Calculated properties

formula	space group	system	theory	remark	result
HZO (HfZrO<sub>4</sub>)	Pc, monoclinic	Ta–Al defect pair (TaHf–AlHf), chemically ordered alloy, most stable configuration at every charge state	HSE06 hybrid DFT	not checked against measurements	Ω<sub>rel</sub> for q = +1 with E<sub>F</sub> at the valence-band maximum -5.8 Å³; relaxation volume for q = +1, E<sub>F</sub> at the CBM -4.1 Å³
zinc-blende gallium phosphide	-	Au in an interstitial position (Au<sub>i</sub>), minimum-energy geometry along the jump path	r2SCAN meta-GGA	a rival form or path lies close; not checked against measurements	Ω<sub>rel</sub> for q = -1 with E<sub>F</sub> at the valence-band maximum 23.3 Å³; relaxation volume for q = -1, E<sub>F</sub> at the CBM 26.4 Å³
hafnium silicate (HfSiO<sub>4</sub>)	I4<sub>1</sub>/amd, tetragonal	Ti–La defect pair (TiHf–LaHf), lowest-energy configuration for each charge state	HSEsol	not checked against measurements	Ω<sub>rel</sub> for q = +1 with E<sub>F</sub> at the valence-band maximum 11.5 Å³; relaxation volume for q = +1, E<sub>F</sub> at the CBM 15.1 Å³
wurtzite gallium nitride	-	Li–Mn defect pair (Li<sub>i</sub>–Mn<sub>Ga</sub>), lowest-energy configuration for each charge state	HSE06 hybrid DFT	not checked against measurements	relaxation volume ΔV<sub>rel</sub> of the 0 charge state 8.2 Å³; rate of change of formation energy with (001) in-plane biaxial tensile strain at charge 0 -170 meV/%; rate of change of the formation energy with uniaxial-stress tensile strain along [100], q = 0, lowest value over orientations -62 meV/%; highest slope of formation energy vs. tensile strain among defect orientations, uniaxial stress along [100], charge 0 -49 meV/%